Calculated properties

At the r2SCAN+rVV10 level, Ag$_{2}$Zn$_{3}$SiAs$_{4}$ (space group I4$_{1}$/a, No. 88) shows a density ρ of 5.60 g/cm3 and a cohesive energy (E$_{coh}$) of 2.83 eV per atom.

According to r2SCAN+U, Fe$_{3}$ScO$_{6}$ (space group P2$_{1}$, No. 4) has a density ρ of 4.61 g/cm3 and an energy relative to competing phases of 51 meV atom⁻¹.

According to r2SCAN+rVV10, TaWTe$_{5}$ (space group P2$_{1}$/m, No. 11) (spin-paired calculation) has a density ρ of 8.69 g/cm3, a cohesive energy (E$_{coh}$) of 4.37 eV per atom and a total DOS at the Fermi energy of 0.243 per eV per atom.

In experiments on CuGaSe2 (I-42d), the density is 5.56 g/cm³ (chalcopyrite) and the cohesive energy is 3.456 eV per atom (mass spectrometry). According to r²SCAN, chalcopyrite CGSe (space group I$\bar{4}$2d, No. 122) has a density ρ of 5.55 g/cm3, an energy relative to competing phases of -43 meV atom⁻¹ and a cohesive energy (E$_{coh}$) of 3.52 eV per atom.

At the r²SCAN level, Fe14CoGe (space group Cmmm) shows a density ρ of 8.04 g/cm3, an energy relative to competing phases of 14 meV atom⁻¹, a cohesive energy (E$_{coh}$) of 4.67 eV per atom and a total DOS at the Fermi energy of 0.49 per eV per atom.

At the r²SCAN level, HfZr$_{2}$Ta$_{2}$Al$_{2}$Si (space group Cmcm, No. 63) shows a density ρ of 8.97 g/cm3, an energy relative to competing phases of 8 meV atom⁻¹, a cohesive energy (E$_{coh}$) of 6.24 eV per atom and a total DOS at the Fermi energy of 0.35 per eV per atom.

According to r2SCAN+rVV10, HfSbSiSe$_{6}$ (space group P2$_{1}$/c, No. 14) has a density ρ of 5.67 g/cm3, an energy relative to competing phases of 27 meV atom⁻¹, a cohesive energy (E$_{coh}$) of 4.13 eV per atom and a total DOS at the Fermi energy of 0.13 per eV per atom.

According to r²SCAN, CaMgCo$_{2}$Cu$_{2}$ (space group Imm2, No. 44) has a density ρ of 5.67 g/cm3, an energy relative to competing phases of 131 meV atom⁻¹, a cohesive energy (E$_{coh}$) of 3.46 eV per atom and a total DOS at the Fermi energy of 0.54 per eV per atom.

According to r²SCAN, Sc2MoO5 (space group P21/c) has a density ρ of 4.87 g/cm3, an energy relative to competing phases of 50 meV atom⁻¹, a cohesive energy (E$_{coh}$) of 6.64 eV per atom and a total DOS at the Fermi energy of 0.07 per eV per atom.

According to r²SCAN, Tm2Ge2O7 (space group Fd-3m) has a density ρ of 8.33 g/cm3 and an energy relative to competing phases of -60 meV atom⁻¹.

At the r2SCAN+rVV10 level, In$_{2}$TeSe$_{2}$ (space group I4$_{1}$md, No. 109) shows a density ρ of 5.04 g/cm3, an energy relative to competing phases of 8 meV atom⁻¹ and a cohesive energy (E$_{coh}$) of 3.20 eV per atom.

At the r2SCAN+rVV10 level, Ni$_{3}$PdSb$_{3}$ (space group P$\bar{3}$m1, No. 164) shows a density ρ of 9.20 g/cm3, a cohesive energy (E$_{coh}$) of 4.15 eV per atom and a total DOS at the Fermi energy of 0.46 per eV per atom.